[PBEsol+U+V (U and V by linear response)] Rb2NiPdF6 in P4/mmm, No. 123, element: Pd: PBEsol+U+V max. site moment = 1.72 μB
[PBEsol+U+V (U and V by linear response)] Sr2MnInO5 in Ima2, No. 46, element: Mn: PBEsol+U+V max. site moment = 3.22 μB
[PBEsol+U+V (U and V by linear response)] FeMoCl6 in R3, No. 146, element: Mo: PBEsol+U+V max. site moment = 3.96 μB
[PBEsol+U+V (U and V by linear response)] BaMn3O4 in Pmn2_1, No. 31, element: Mn: PBEsol+U+V max. site moment = 4.02 μB
[PBEsol+U+V (U and V by linear response)] MgCoFe4O8 in F-43m, No. 216, element: Fe: PBEsol+U+V max. site moment = 3.96 μB
[PBEsol+U+V (U and V by linear response)] BaMnFe4O8 in P-31m, No. 162, element: Fe: PBEsol+U+V max. site moment = 4.27 μB
[PBEsol+U+V (U and V by linear response)] RbFeScF6 in I-4m2, No. 119, element: Fe: PBEsol+U+V max. site moment = 3.43 μB
[PBEsol+U+V (U and V by linear response)] Cs3NiF5 in P4/mmm, element: Ni: PBEsol+U+V max. site moment = 1.72 μB
[PBEsol+U+V (U and V by linear response)] CoF3 in C2/c, element: Co: PBEsol+U+V max. site moment = 3.04 μB
[PBEsol+U+V (U and V by linear response)] FeCO3 in C2/c, No. 15: PBEsol+U+V max. site moment = 3.49 μB
[PBEsol+U+V (U and V by linear response)] WCl3 in R-3, No. 148, element: W: PBEsol+U+V max. site moment = 1.85 μB
[PBEsol+U+V (U and V by linear response)] MnPO4 in P2_1/c, No. 14, element: Mn: PBEsol+U+V max. site moment = 3.35 μB